Calculated properties

Within r2SCAN, the (100) surface plane of K3Ga3Sn12Ge8 (space group Pm-3n) is found to have a surface energy of 0.72 J/m2.

Within r2SCAN, CuCrTe2 (space group P-3m1) (remark: the magnetic order is undecided) is found to have a largest atomic moment of 3.39 μB, a magnetisation of 0.00 T, a size of the spin polarisation at Fermi level of 0.00 % and a lead of parallel spins over the best other order of -2 meV per magnetic atom.

Within r2SCAN+rVV10, Ca3GeSe4 (space group P4/mmm) is found to have an energy of formation of -1.77 eV/atom.

Within r2SCAN, Sc2CN (space group R-3m) is found to have a shear modulus of 102 GPa and a Young's modulus of 258 GPa.

Ca2In2N (space group R-3m) was studied in r2SCAN+rVV10, where its shear modulus equals 22 GPa and its Young's modulus equals 56 GPa.

GaSiAsSe (space group P-6m2) was studied in r2SCAN+D4, where its density equals 4.39 g/cm³ and its energy above competing phases equals 28 meV/atom.

Ac8Sn4O3 (space group Pmm2) was studied in r2SCAN+rVV10, where its density equals 8.28 g/cm³, its cohesive energy equals 5.29 eV/atom and its states at Fermi level equals 0.301 per eV per atom.

Mg4CdSe5 (space group P3m1) was studied in r2SCAN+rVV10, where its volume equals 26.5 Å³/atom.